| formula | space group | case | method | remark | surface energy σ [J/m²] |
|---|---|---|---|---|---|
| DyPtSb | F-43m | (110) surface, 4.6 Å film | WC | doubtful: it includes the strain energy of another functional's geometry | 0.6 |
| TaVB4 | P6/mmm | (11-20) slab, 6.1 Å thick film | HSE06 | doubtful: it includes the strain energy of another functional's geometry | 2.9 |
| TiTaNbRu3 | P4mm | (110) slab, 6.5 Å thick film | r2SCAN+SOC | doubtful: it includes the strain energy of another functional's geometry | 2.5 |
| Fe9PtPd2 | P-3m1 | (0001) slab, 19.1 Å thick film | r²SCAN | doubtful: it includes the strain energy of another functional's geometry | 2.0 |
| Sr2Ag3In6 | P-62m | (10-10) surface, 21.9 Å film | r²SCAN | - | 0.7 |
| Pd7Al3 | C2/m | (110) surface, 15.4 Å film | r2SCAN+D3(BJ) | doubtful: it includes the strain energy of another functional's geometry | 2.2 |
| Cd3Zn2SSe4 | R3m | (11-20) slab, 8.3 Å thick film | optPBE-vdW | doubtful: it includes the strain energy of another functional's geometry | 0.4 |
| Cd2Zn3S4Se | Imm2 | (100) slab, 7.9 Å thick film | r²SCAN | - | 0.5 |
| argutite (GeO2) | - | (100) slab, 4.4 Å thick film | GGA-PBEsol | - | 1.0 |
| La2RuIr3 | P63/mmc | (10-10) slab, 4.7 Å thick film | r²SCAN | - | 1.6 |
| RuCo2CuAl4 | I4/mmm | (100) slab, 3.9 Å thick film | PET-OMat-S (machine-learned potential) | - | 1.9 |
| SrCa8Pd6 | R-3 | (11-20) slab, 8.6 Å thick film | r²SCAN | - | 0.8 |
| CaRuCuSi2 | I-4m2 | (100) slab, 6.0 Å thick film | r2SCAN+SOC | - | 1.5 |
| AgVF6 | C2/m | (100) slab, 7.8 Å thick film | HSEsol+SOC | doubtful: it includes the strain energy of another functional's geometry | 0.1 |
| Rh5Sn | C2/m | (010) slab, 3.9 Å thick film | PET-OMat-S (machine-learned potential) | - | 1.9 |
| Ba6Sr2Pd | Fm-3m | (111) slab, 21.6 Å thick film | SevenNet-l3i5 (machine-learned potential) | - | 0.0 |
| Sc3HfCu2 | P4/mmm | (110) slab, 6.8 Å thick film | PET-OMat-S (machine-learned potential) | - | 1.2 |
| Sc3Ag2Ga4 | C2/m | (001) slab, 14.5 Å thick film | r²SCAN | - | 1.1 |
| CrPdAs | Pnma | (001) surface, 3.8 Å film | MACE-MPA-0 (machine-learned potential) | - | 0.9 |
| FePt2Ni | I-4m2 | (100) slab, 3.7 Å thick film | HISS | doubtful: it includes the strain energy of another functional's geometry | 1.8 |
| ordered Ba2.5Ca0.5Mg2 | P4/mmm | (101) slab, 8.4 Å thick film | r²SCAN | - | 0.5 |
| TaPt2 | I4/mmm | (110) slab, 11.9 Å thick film | r²SCAN | - | 1.9 |
| SrTe | P63/mmc | (11-20) slab, 11.5 Å thick film | PET-OMAD-S (machine-learned potential) | - | 0.6 |
| Mg6PtGa2 | P-62m | (10-10) slab, 6.7 Å thick film | BEEF-vdW | doubtful: it includes the strain energy of another functional's geometry | 0.8 |